DFT results

Within PBEsol, RbAu2PSe4 [I222, no. 23] (+1.5% (001) biaxial strain) is found to have a mean atomic volume of 28.4 Å3/atom.

Within LC-ωPBE, Ca2CuF8 [C2/m, no. 12] is found to have a net spin moment of 0.09 μB/atom.

Nb3Fe2Au [P4/mmm, no. 123] was studied in PET-OMat-S (machine-learned potential), where its second-order elastic constant C44 equals 73.29 GPa, its ν (Hill average) equals 0.362, its polycrystalline longitudinal elastic wave velocity v_l equals 4.931 km s⁻¹, its S-wave velocity of the polycrystalline material equals 2.291 km s⁻¹ and its Θ_D (elastic) equals 307.8 K.

Zr10PdPt [C2/m, no. 12] was studied in LDA (remark: doubtful: it includes the strain energy of another functional's geometry), where its formation energy per atom equals -0.26 eV per atom.

Bi3SbO2S4 [Cm, no. 8] (at a pressure of 1.5 GPa) was studied in r²SCAN, where its a equals 10.90 Å, its lattice constant b equals 4.005 Å, its unit-cell edge length c equals 10.59 Å, its calculated density equals 6.739 g/cm^3, its mean nearest-neighbour (NN) spacing equals 2.397 Å and its min. O–1NN distance equals 2.168 Å.

Mg4PdHg2 [R-3m] was studied in HSE06 (remark: without LO-TO splitting), where its highest optical phonon frequency at Γ equals 246 cm^-1.

Within r²SCAN, Sr3Lu2O5Te [P4/mmm, no. 123] (fixed Sr3Sc2O5Te cell) is found to have a computed min. direct gap of 2.814 eV.

IrTe6Br3 [R-3c, no. 167] (+1.5% strain applied along the [0001] axis) was studied in GLLB-SC, where its hole conductivity effective mass (directional harmonic mean) equals 0.617 mₑ.

ZnAl3AsSe4 [P1, no. 1] was studied in r²SCAN (remark: doubtful), where its CBM effective mass equals 0.38 mₑ.

DyNb2Al4 [I4/mmm, no. 139] was studied in PBEsol, where its computed bandgap energy equals 0.00 eV.

Within r²SCAN, Sc3BiN [Pm-3m, no. 221] (fixed Sc3InN cell) is found to have a bulk modulus B of 118 GPa.

Within r²SCAN, SrAu2ZnSn [C2, no. 5] is found to have a mean atomic volume of 23.3 Å3/atom.

Rb2CuBrCl2I [Amm2, no. 38] was studied in r²SCAN (remark: not the ground state; doubtful), where its CBM effective mass equals 1.01 mₑ.

YNi4Si6 [I-42m, no. 121] was studied in HSE06 (remark: doubtful: it includes the strain energy of another functional's geometry), where its formation energy per atom equals -0.46 eV per atom.

Pb4SnS5 [R-3m, no. 166] (under +4.5% shear between [11-20] and [1-100]) was studied in SOGGA, where its E_strain equals 5.662 meV atom⁻¹ and its shear component of the stress tensor equals 1.615 GPa.

Sc2GeTe4 [Fd-3m] was studied in SevenNet-0 (machine-learned potential), where its lowest optical-branch frequency at the BZ center (negative for an imaginary mode) equals 29.39 cm^-1.